Computed values

| Crystal | Space group | System | Theory | Remark | Binding energy E$_b$ between the vacancy and the F interstitial (zero-point vibrations omitted, positive if binding is favourable) [eV] | Trapping energy of interstitial fluorine at the vacancy (positive if trapping is favourable, including r2SCAN zero-point energy) [eV] |
|---|---|---|---|---|---|---|
| NbN | P$\bar{6}$m2 | F bound to the N vacancy, F with 6 Nb and 8 N neighbors | r²SCAN+rVV10 on rescaled r²SCAN geometries | not checked against measurements | 3.90 | 3.95 |